Crystal; Symmetry; Method; Result
LiBaMnSb₂; I4̄m2; r2SCAN; "calculated density 5.38 g/cc; energy relative to competing phases 38 meV/atom; cohesion energy 3.20 eV per atom; electronic density of states at the Fermi level N(E_F) 0.20 per eV per atom"
YbMg₂Sb₂; P3̄m1; r²SCAN+rVV10; "calculated density 5.62 g/cc; energy relative to competing phases -91 meV/atom; cohesion energy 3.14 eV per atom"
double perovskite Ba₂ScOsO₆; -; r2SCAN; "calculated density 7.41 g/cc; cohesion energy 6.10 eV per atom"
Cs13Fe2O5; P321; PBEsol; "calculated density 2.49 g/cc; electronic density of states at the Fermi level N(E_F) 0.75 per eV per atom"